Computed values

electron-impact dissociative attachment of TaHF3 gas forming TaHF2 and F⁻ by PBE0-D3(BJ)//ωB97X-D3(BJ) (remark: not checked against measurements; a ground state's spin is unsure) => thermodynamic threshold (T = 0 K) 2.66 eV
dissociative electron attachment to gas-phase ReS yielding S⁻ and Re by ωB97M-V//ωB97X-D3(BJ) (remark: not checked against measurements; a ground state's spin is unsure) => thermodynamic threshold (T = 0 K) 1.34 eV
the gas-phase dissociative electron attachment e⁻ + ZnCl(dmae) → ZnCl + dmae⁻, dmae: 2-dimethylaminoethoxo by B2GP-PLYP-D3(BJ)//ωB97X-D3(BJ) (remark: not checked against measurements) => thermodynamic threshold (T = 0 K) 2.56 eV
the gas-phase dissociative ionization e⁻ + SnHEt2 → SnHEt⁺ + C2H5 + 2 e⁻ by r2SCAN-D4//ωB97X-D3(BJ) (remark: not checked against measurements) => thermodynamic threshold (T = 0 K) 9.20 eV
the gas-phase dissociative ionization e⁻ + InH2(NH3) → InH2⁺ + NH3 + 2 e⁻ by PBE0-D3(BJ)//ωB97X-D3(BJ) (remark: not checked against measurements) => thermodynamic threshold (T = 0 K) 7.30 eV
dissociative ionization of gaseous GeHFCl into GeHF + Cl⁺ + 2 e⁻ by electron impact by PBE0-D3(BJ)//ωB97X-D3(BJ) (remark: not checked against measurements) => thermodynamic threshold (T = 0 K) 15.65 eV
gas-phase ion-pair formation e⁻ + MoCp(OH)2 → Mo(OH)2⁺ + Cp⁻ + e⁻ by ωB97M-V//ωB97X-D3(BJ) (remark: not checked against measurements; a ground state's spin is unsure) => thermodynamic threshold (T = 0 K) 8.88 eV
gas-phase ion-pair formation e⁻ + SiCpCl2 → SiCl2⁻ + Cp⁺ + e⁻ by CCSD(T)//ωB97X-D3(BJ) (remark: not checked against measurements) => thermodynamic threshold (T = 0 K) 8.53 eV
the gas-phase ion-pair formation e⁻ + RuI(CO)2 → Ru(CO)2⁺ + I⁻ + e⁻ by CCSD(T)//ωB97X-D3(BJ) (remark: not checked against measurements) => thermodynamic threshold (T = 0 K) 7.38 eV
gas-phase dissociative ionization e⁻ + SiMe3(acac) → SiMe2(acac)⁺ + CH3 + 2 e⁻, acac: acetylacetonato by r2SCAN-D4//ωB97X-D3(BJ) (remark: not checked against measurements) => thermodynamic threshold (T = 0 K) 7.03 eV
the gas-phase dissociative electron attachment e⁻ + Nb(NtBu)H2 → Nb(NtBu)H + H⁻ by ωB97M-V//ωB97X-D3(BJ) (remark: not checked against measurements) => thermodynamic threshold (T = 0 K) 2.25 eV
gas-phase dissociative electron attachment e⁻ + ZrCp(NH2)2 → ZrCp(NH2)⁻ + NH2 by r2SCAN-D4//ωB97X-D3(BJ) (remark: not checked against measurements; a ground state's spin is unsure) => thermodynamic threshold (T = 0 K) 3.79 eV
the gas-phase dissociative electron attachment e⁻ + AlMe2I → AlMe2 + I⁻ by PBE0-D3(BJ)//ωB97X-D3(BJ) (remark: not checked against measurements) => thermodynamic threshold (T = 0 K) 0.74 eV
gas-phase dissociative ionization e⁻ + ZnHMe → ZnH⁺ + CH3 + 2 e⁻ by ωB97M-V//ωB97X-D3(BJ) (remark: not checked against measurements) => thermodynamic threshold (T = 0 K) 10.97 eV
the gas-phase dissociative ionization e⁻ + Fe(O2CH)2 → Fe(O2CH) + O2CH⁺ (rearranged) + 2 e⁻ by r2SCAN-D4//ωB97X-D3(BJ) (remark: not checked against measurements; a ground state's spin is unsure) => thermodynamic threshold (T = 0 K) 12.42 eV
gas-phase dissociative electron attachment e⁻ + SeH(iPr) → SeH + iPr⁻ by CCSD(T)//ωB97X-D3(BJ) (remark: not checked against measurements) => thermodynamic threshold (T = 0 K) 2.81 eV
gas-phase dissociative ionization e⁻ + WOCl4(PMe3) → WCl4(PMe3) + O⁺ + 2 e⁻ by B2GP-PLYP-D3(BJ)//ωB97X-D3(BJ) (remark: not checked against measurements) => thermodynamic threshold (T = 0 K) 19.53 eV
the gas-phase dissociative electron attachment e⁻ + VO(OH)2 → V(OH)2 + O⁻ by CCSD(T)//ωB97X-D3(BJ) (remark: not checked against measurements; some of this molecule's thresholds have a large triples correction) => thermodynamic threshold (T = 0 K) 4.87 eV
gas-phase ion-pair formation e⁻ + Sb(NMe2)2 → Sb(NMe2)⁺ + NMe2⁻ + e⁻ by B2GP-PLYP-D3(BJ)//ωB97X-D3(BJ) (remark: not checked against measurements; spin-contaminated) => thermodynamic threshold (T = 0 K) 8.48 eV
dissociative ionization of gaseous RuO2Br into RuOBr + O⁺ + 2 e⁻ by electron impact by B2GP-PLYP-D3(BJ)//ωB97X-D3(BJ) (remark: not checked against measurements; a ground state's spin is unsure) => thermodynamic threshold (T = 0 K) 19.10 eV
gas-phase dissociative electron attachment e⁻ + pyrrolidine → C4H8N⁻ (SMILES [CH]1CCCN1) + H by CCSD(T)//ωB97X-D3(BJ) (remark: not checked against measurements) => thermodynamic threshold (T = 0 K) 4.11 eV
NH2⁻ + In(NH2) fragmentation channel in DEA to gaseous In(NH2)2 by CCSD(T)//ωB97X-D3(BJ) (remark: not checked against measurements) => thermodynamic threshold (T = 0 K) 0.44 eV
gas-phase EI fragmentation ZrF2(OH) + e⁻ → [ZrF(OH)]⁺ + F + 2e⁻ by B2GP-PLYP-D3(BJ)//ωB97X-D3(BJ) (remark: not checked against measurements) => thermodynamic threshold (T = 0 K) 13.62 eV
gas-phase dissociative ionization e⁻ + Si(CH2SiMe3)Cl3 → Si(CH2SiMe3)Cl2 + Cl⁺ + 2 e⁻ by PBE0-D3(BJ)//ωB97X-D3(BJ) (remark: not checked against measurements) => thermodynamic threshold (T = 0 K) 17.63 eV
electron-attachment-induced fragmentation of vapor-phase MoBr2 into MoBr⁻ and neutral Br by r2SCAN-D4//ωB97X-D3(BJ) (remark: not checked against measurements) => thermodynamic threshold (T = 0 K) 2.06 eV
gas-phase dissociative ionization e⁻ + tBuOH → CH3C(CH2)(CH3)OH + H⁺ + 2 e⁻, parent molecule: tert-butanol by CCSD(T)//ωB97X-D3(BJ) => thermodynamic threshold (T = 0 K) 17.95 eV
gas-phase dissociative ionization e⁻ + Sr(C5Me5)2 → Sr(C5Me5)⁺ + C5Me5 + 2 e⁻ by PBE0-D3(BJ)//ωB97X-D3(BJ) (remark: not checked against measurements) => thermodynamic threshold (T = 0 K) 7.88 eV
electron-attachment-induced fragmentation of vapor-phase SiHCl2 into SiCl2⁻ and neutral H by r2SCAN-D4//ωB97X-D3(BJ) (remark: not checked against measurements) => thermodynamic threshold (T = 0 K) 0.87 eV
gas-phase dissociative electron attachment e⁻ + InH3(PMe3) → InH3⁻ + PMe3 by B2GP-PLYP-D3(BJ)//ωB97X-D3(BJ) (remark: not checked against measurements) => thermodynamic threshold (T = 0 K) 0.47 eV
dissociative electron ionisation of isolated W(N2) (products: W, N2⁺, 2 e⁻) by CCSD(T)//ωB97X-D3(BJ) (remark: not checked against measurements; includes a large, rough spin-orbit shift; a ground state's spin is unsure) => thermodynamic threshold (T = 0 K) 16.09 eV
gas-phase EI fragmentation ReH4 + e⁻ → [ReH3]⁺ + H + 2e⁻ by r2SCAN-D4//ωB97X-D3(BJ) (remark: not checked against measurements) => thermodynamic threshold (T = 0 K) 10.53 eV
Nb⁻ production from gas-phase NbO by electron attachment with O atom loss by PBE0-D3(BJ)//ωB97X-D3(BJ) (remark: not checked against measurements; an atom's spin-orbit lowering may be too small) => thermodynamic threshold (T = 0 K) 6.84 eV